AlSeF (space group C2/m) was studied in rVV10, where its volume equals 19.7 Å³ per atom.